Computed values

Within r²SCAN, monoclinic Nb4CoPt3Ge4 in Pm, monoclinic is found to have a formation energy of -0.55 eV per atom.
Within HSE06, CuPtBiS3 in P212121 is found to have a formation energy of -0.47 eV per atom.
tetragonal Mg2Rh2Al in P4/mbm, tetragonal was studied in rMS-RPBEl (remark: doubtful: it includes the strain energy of another functional's geometry), where its formation energy equals -0.59 eV per atom.
HfTiZnGa in I-4m2 was studied in LDA (remark: doubtful: it includes the strain energy of another functional's geometry), where its formation energy equals -0.36 eV per atom.